Calculations on an O atom (bonded to 1 In and 2 Ga; to 2 In and 2 Ga without the defect; 2.76 Å from the defect) at interstitial H (charge +1; as a hydroxyl; nearest metals Ga at 2.3 Å, Ga at 2.4 Å, Ga at 2.5 Å, In at 3.1 Å and In at 3.2 Å) in amorphous indium gallium oxide with an atomic In:Ga ratio of 1:5 with LAK on r2SCAN geometries (remark: such values missed their lab check; a learned potential made the glass; the sign means little, as η is near 1) yield a ¹⁷O quadrupolar coupling constant C_Q of 2.93 MHz. With r2SCAN+rVV10, we obtain for the etch step (*O)2SiF2 + HF(g) + H2O(g) → (*O)SiF3 + *OH + H2O(g) (HF breaking the Si-O back bond, with H2O as the proton's relay) on hydroxylated α-quartz SiO2(0001) with 9.7 geminal silanols per nm² (surface area of 1.44 nm² per cell) a length of the Si–F bond formed in the reaction, in the product geometry of 1.58 angstrom and a length of the O–H bond formed in the reaction, in the product geometry of 0.97 angstrom. With ωB97M-V//ωB97X-D3(BJ), we obtain for the gas-phase dissociation Sn(CH2tBu)Cl3⁺ → SnCl3 + CH2tBu⁺ (rearranged) (remark: not checked against measurements; the ion is at best metastable) a fragmentation energy at 0 K of -0.40 eV. Calculations on the gas-phase ligand exchange via proton transfer WCl5 + (CH3)3CNH2 → W((CH3)3CNH)Cl4 + HCl with transition-state theory with Eckart tunneling on PBE0-D3(BJ)//ωB97X-D3(BJ) (remark: the same calculation in ωB97M-V missed its lab check on rates; strong spin-orbit coupling is left out) yield a log10 of the high-pressure-limit rate constant (cm³ molecule⁻¹ s⁻¹) at 100 °C of -16.3, a log10 of the high-pressure-limit rate constant (cm³ molecule⁻¹ s⁻¹) at 200 °C of -16.1, a log10 of the high-pressure-limit rate constant (cm³ molecule⁻¹ s⁻¹) at 300 °C of -15.9 and a log10 of the high-pressure-limit rate constant (cm³ molecule⁻¹ s⁻¹) at 400 °C of -15.7. With rev-vdW-DF2, we obtain for the Si-terminated IrSi(011) slab with Cl substituted at one Si site 1.5 Å below the surface (axes chosen so that b < a < c) (remark: this method missed its lab check on pure metals; metastable, as the impurity lies over 1 eV lower away from the site; reference state: a whole plane shifted sideways, so it may depend on the slab's size) an energy of the impurity at this site relative to the same kind of site 4.5 Å deep (negative means more stable here) of -0.14 eV. With PBE0-D3(BJ), we obtain for the gas-phase reaction BCl2(NHiPr) → BCl2(NH2) + propene a modulus of the imaginary harmonic frequency of the transition structure of 1646 cm-1, a d(C-H) of the breaking bond in the transition state of 1.260 angstrom, a d(N-C) of the breaking bond in the transition state of 2.267 angstrom and a forming N-H bond length in the transition state of 1.567 angstrom. With HSE06 ΔSCF, we obtain for an O atom (bonded to 1 Si at 1.61 Å and 1 Ti at 1.88 Å with an angle of 140°; bonded to the added Ti; 0.2 Å into the amorphous SiO2 from the interface) at Ti on Hf's site (charge -1; spin moment 1 μB; at the interface) in a stack of amorphous HfO2 on an amorphous SiO2 substrate (remark: atoms' shifts narrowly missed their lab check; one small model of the interface; the mean of any spin-split line; includes a wider rearrangement of the stack; includes this model's interface dipole) a ΔEB(O 1s) referenced to the average line position inside the a-HfO2 layer without the defect of 0.49 eV. Calculations on the reaction Si-C + H2 → Si-H + H-C of one molecule with one Si-C bond in Si32C16O48H32 model of organosilicate glass (SiCOH) in which one bridge in four is CH2 (unreacted molecule beside one 1.88 Å bond chosen for a low-energy saddle point, where the attacked Si has 1 O and 3 C neighbours and the leaving C has 2 H and 2 Si, its other bonds lying at 107°, 108° and 117° to this one) with r2SCAN+rVV10 (remark: the glass is a bond-switching model) yield a q_Bader(attacked Si) of 2.91 e, a Bader charge on the leaving C atom of -1.46 e, a Bader charge of the molecule's attacking hydrogen of 0.01 e and a q_Bader(transferred H) of -0.01 e. Calculations on a 4-layer stack of BN in Ab Bc Ca Ab stacking (registry given bottom first, anions in caps, symmetric dual-gate FET doping, electronic T = 300 K, frozen ions) with rev-vdW-DF2 (remark: not checked against measurements; rough if the carriers fill a light pocket) yield an EF − EV at p = 3×10¹³ cm⁻² of -1 meV, an EF − EV at p = 1×10¹³ cm⁻² of 26 meV and an EF − EV at p = 0.3×10¹³ cm⁻² of 53 meV. Calculations on the gas-phase reaction SiH3(NSi2H6) → SiH2 + disilazane (NSi2H6: disilylamido) with transition-state theory on r2SCAN-D4//PBE0-D3(BJ) (remark: not checked against measurements; the saddle lies below the separated products) yield a log10 of the high-pressure-limit unimolecular rate constant k∞ in s⁻¹ at 200 °C of -17.5, a log10 of the high-pressure-limit unimolecular rate constant k∞ in s⁻¹ at 300 °C of -12.0 and a log10 of the high-pressure-limit unimolecular rate constant k∞ in s⁻¹ at 400 °C of -8.1. With RPBE//rev-vdW-DF2, we obtain for the reaction CHCHCHCC* → CHCHCH* + C2* on Si-terminated PtSi(011) (axes b < a < c) (remark: not checked against measurements; the surface itself rearranges) an energy of reaction with all species adsorbed separately of 1.09 eV. Calculations on the reaction SiHCl3(g) → SiHCl2* + Cl* (dissociative adsorption) at two top atoms that surface each other across a trough (bare Si and bare Si) on hydrogen-passivated silicon (110) surface outside the reaction site (A = 1.25 nm² per surface cell) with transition-state theory on r2SCAN+rVV10 (remark: this method missed its lab check on barriers) yield a lg(k/s⁻¹), adsorbed state → TS, at 800 °C of 10.3. Calculations on CH2C(C)CH(a) → CHC(C)CH(a) + H(a) on the Mo(111) facet with r2SCAN+rVV10//rev-vdW-DF2 (remark: not checked against measurements) yield an energy of reaction with all species adsorbed separately of -0.20 eV. Calculations on an O atom (bonded to 3 In and 1 Zn; to 2 In and 2 Zn without the defect; 3.39 Å from the defect) at an O vacancy (charge +2; the missing O was bonded to 1 In, 1 Ga and 2 Zn; nearest metals Zn at 1.8 Å, In at 2.1 Å, Zn at 2.5 Å, Ga at 2.7 Å and Zn at 3.1 Å) in amorphous InGaZnO_x (In/Ga/Zn molar ratio 2/1/3) with HSE06 on r2SCAN geometries (remark: such values missed their lab check; a learned potential made the glass; includes a lasting rearrangement of the glass) yield a ¹⁷O quadrupolar coupling constant C_Q of -2.51 MHz. Calculations on polar orthorhombic (Pca21) HfO2 with W on 12.5% of the cation sites and compensating vacancies on 6.25% of the cation sites (stress-free, one quasi-random Hf26W4O64 cell, single domain, axis 1 the long one and 3 along the polarization as counted from fluorite) with r2SCAN meta-GGA (remark: not checked against measurements) yield an elastic tensor component C44 of 64 GPa, an elastic tensor component C55 of 36 GPa and an elastic tensor component C66 of 87 GPa. With PBEsol + Boltzmann transport with a constant mean free path, we obtain for AlPt3 [P4/mbm, No. 127] (r²SCAN geometry) (remark: not checked against measurements) a transverse orbital magnetoresistance ratio averaged over three axes for field times mean free path of 100 T nm of 2.7 %, a transverse orbital magnetoresistance ratio averaged over three axes for field times mean free path of 1000 T nm of 57 %, a longitudinal Lorentz-force magnetoresistance Δρ/ρ0 (three-axis mean, B × mean free path = 100 T nm) of 1.3 % and a longitudinal Lorentz-force magnetoresistance Δρ/ρ0 (three-axis mean, B × mean free path = 1000 T nm) of 22 %.